Simulation summary

Within HSE06, a vacancy–S defect pair (V_Si–S_C) in 4H-SiC in P6₃mc (4H polytype, charge -1, spin 1/2, on the hexagonal site of C and the quasi-cubic site of Si, about C1 symmetry) is found to have a spin population summed over all C atoms of 0.92 electrons, a spin population summed over all S atoms of 0.02 electrons and a spin population summed over all Si atoms of 0.06 electrons.
A S–S defect pair (S_C–S_C) in cubic diamond (C) (charge -1, spin 1/2, about Cs symmetry) was studied in HSE06, where its spin population summed over all C atoms equals 0.70 electrons and its spin population summed over all S atoms equals 0.30 electrons.